Computed values

Within HSE06, Ge on the In site (GeIn) (site 2 of 2) in YScIn₂N₄ (C2/m, No. 12) (12.5% Ge substitution) is found to have a computed largest gap near EF of 1.938 eV and a computed occupied-unoccupied gap of 0.000 eV. Within LDA, Pb on the Mg site (PbMg) (next to 8 Pt and 4 Zn) in ordered Mg₀.₇₅Zn₀.₂₅Pt (C2/m, No. 12) (1 out of 12) (remark: doubtful) is found to have an electronic density of states near the Fermi level (within about 0.4 eV) of 0.249 states/eV per atom. Co on the Al site (CoAl) in AgAlO₂ (silver aluminium oxide) (P6₃/mmc, No. 194) (1 out of 8) was studied in PBEsol, where its substitution energy E_sub equals 4.8 eV. Within r²SCAN+D3(BJ)-ATM, the neutral N interstitial (Nᵢ) in VSe₂ (vanadium(IV) selenide) (P6₃/mmc, No. 194) (V-rich case, periodic cell with 36 atoms) (remark: doubtful: it includes the strain energy of another functional's geometry) is found to have a defect formation enthalpy ΔHf of 1.8 eV. FeCo₄Ni (P3m1, No. 156) was studied in HSE12 (remark: doubtful: the run may have ended in a false, metastable or unconverged electronic or spin state), where its electronic density of states near the Fermi level (within about 0.2 eV) equals 0.369 states/eV per atom, its spin polarization ratio near the Fermi energy equals -45.62 % and its maximum local spin moment equals 3.153 Bohr magnetons. a (112̄0)-oriented MgScCu₂Ga₂ surface (P3̄m1, No. 164) (d_slab = 8.5 Å) was studied in PBEsol, where its electronic density of states near the Fermi level (within about 0.2 eV) equals 0.502 states/eV per atom. Within PBEsol, a (101̄0)-oriented Fe₂PtNi surface (R3̄m, No. 166) (d_slab = 5.3 Å) is found to have an electron work function of 4.8 eV. Within r²SCAN+rVV10, a (110)-oriented TiTaFeCo surface (F4̄3m, No. 216) (d_slab = 6.3 Å) (remark: doubtful) is found to have an electron work function of 4.5 eV.